Na2Ni3F8 (sodium nickel fluoride) in C2/m, monoclinic was studied in r²SCAN+U, where its electron density-of-states effective mass equals 13 m₀, its effective density of states in the conduction band at 300 K equals 1.2e+21 per cm³, its spacing of the two lowest conduction bands in the spin channel of the CBM equals 0.00 eV, its energy separation to the opposite-spin conduction band minimum equals 0.31 eV, its hole mass equals 14 m₀ and its hole DOS mass mdh equals 8.2 m₀.
PdV3O9 (palladium vanadium oxide) in C2/c, monoclinic was studied in r2SCAN meta-GGA, where its electron density-of-states effective mass equals 1.5 m₀, its effective density of states in the conduction band at 300 K equals 4.7e+19 per cm³, its spacing of the two lowest conduction bands in the spin channel of the CBM equals 0.06 eV, its hole mass equals 4.0 m₀, its hole DOS mass mdh equals 3.9 m₀ and its effective density of states in the valence band at 300 K equals 1.9e+20 per cm³.
Within r2SCAN meta-GGA, pyrochlore Os2Cd2O7 is found to have an electron density-of-states effective mass of 0.74 m₀, an effective density of states in the conduction band at 300 K of 1.6e+19 per cm³, a spacing of the two lowest conduction bands in the spin channel of the CBM of 0.11 eV, a hole mass of 1.6 m₀, a hole DOS mass mdh of 1.6 m₀ and an effective density of states in the valence band at 300 K of 5.2e+19 per cm³.
Within r2SCAN meta-GGA, Hf2ON2 in P1, triclinic is found to have an electron density-of-states effective mass of 0.69 m₀, an effective density of states in the conduction band at 300 K of 1.4e+19 per cm³, an energy separation to the next conduction band of 0.59 eV, a hole mass of 2.0 m₀, a hole DOS mass mdh of 3.3 m₀ and an effective density of states in the valence band at 300 K of 1.5e+20 per cm³.